## antipolar orthorhombic (Pbca) Hf0.5Zr0.5O2 with Sc on 12.5% of the cation sites and compensating vacancies on 3.12% of the O sites, clamped to the polar phase's (001) plane at -2% biaxial strain, in its own lowest orientation, one quasi-random Hf14Zr14Sc4O62 cell
HSE06 on r²SCAN+rVV10 geometries results
remark: not checked against measurements; the polar phase is strongly distorted
highest occupied electronic level measured from that of the polar Pca2_1 film, with energies lined up at the anions: -0.21 eV
anion-aligned conduction band edge, with the polar Pca21 film's conduction band edge as zero: -0.23 eV